Computed values

Within r2SCAN+rVV10, KSnF$_{3}$ (#2) is found to have a STH binding energy of 0.73 eV and a self-trapped hole level depth of 1.87 eV.
BaAl$_{2}$Se$_{4}$ (#66) was studied in r2SCAN+rVV10, where its STH binding energy equals 0.02 eV and its self-trapped hole level depth equals 0.46 eV.
RbAuO2 (Cmcm) was studied in r²SCAN, where its STH binding energy equals 0.16 eV and its self-trapped hole level depth equals 0.65 eV.
Within r²SCAN, GaSbO$_{4}$ (#109) is found to have a STH binding energy of 0.33 eV and a self-trapped hole level depth of 1.35 eV.
Within r2SCAN+rVV10, BiAsO4 (I41/a) is found to have a STH binding energy of 0.11 eV and a self-trapped hole level depth of 0.88 eV.
Na$_{7}$AgSi$_{8}$O$_{8}$N$_{8}$ (#1) was studied in r2SCAN+rVV10, where its STH binding energy equals 0.87 eV and its self-trapped hole level depth equals 2.01 eV.
Zn4O(SeO4)3 (F-43c) was studied in r²SCAN, where its STH binding energy equals 0.82 eV and its self-trapped hole level depth equals 2.83 eV.
thiogallate-type CdAl$_{2}$Se$_{4}$ was studied in r2SCAN+rVV10, where its STH binding energy equals 0.22 eV and its self-trapped hole level depth equals 0.88 eV.
Within r²SCAN, Zn$_{7}$Ge(SH)$_{8}$Cl$_{8}$ (#1) is found to have a STH binding energy of 1.13 eV and a self-trapped hole level depth of 2.63 eV.
Within r²SCAN, LiZn$_{2}$GaO$_{4}$ (#31) is found to have a STH binding energy of 0.03 eV and a self-trapped hole level depth of 0.76 eV.
Within r2SCAN+rVV10, BeB$_{12}$H$_{12}$ (#140) is found to have a STH binding energy of 0.43 eV and a self-trapped hole level depth of 1.05 eV.
Na$_{8}$Al$_{6}$HSi$_{6}$O$_{26}$Br (#1) was studied in r²SCAN, where its STH binding energy equals 1.82 eV and its self-trapped hole level depth equals 3.69 eV.